Calculated properties

With RPBE//r2SCAN+rVV10, we obtain for the etch step *ZrF + HF(g) → *ZrF-F + H (on 1 O), where F is shared with Zr (HF splitting its H-F bond; once the site has reacted with 1 HF) on uncovered monoclinic ZrO2 (-111) (1.33 nm² surface cell) (remark: not checked against measurements) an adsorption energy E_ads prior to reaction, with negative values for exothermic adsorption of -0.63 eV and a reaction energy from the separated reactants to the product of -0.77 eV.